DFT (r2SCAN) gives In3BP4 (Imm2) (-2.4% biaxial strain in the (001) plane) a volume of 22.3 Å³ per atom. DFT (r2SCAN) predicts that HfPd7 (Fm-3m) (at 3 GPa) has a volume of 15.2 Å³ per atom. DFT (r2SCAN) gives Bi2Te3O10 (C2/c) (-1.5% biaxial strain in the (001) plane) a volume of 15.9 Å³ per atom. SevenNet-0 (machine-learned potential) predicts that Nb2V3Fe (R-3m) (+0.8% biaxial strain in the (0001) plane) has a volume of 14.7 Å³ per atom. DFT (PBEsol) predicts that CoNi₃SiGe (P3m1) has a volume of 10.9 Å³ per atom. DFT (r2SCAN) gives Ca₃YTe₄ (Cmmm) a volume of 31.4 Å³ per atom. MACE-MPA-0 (machine-learned potential) predicts that Mo₂TaV₃C₄ (P-3m1) has a volume of 11.7 Å³ per atom. DFT (r2SCAN) gives Pb₂LaTaO₆ (C2/m) a volume of 15.6 Å³ per atom.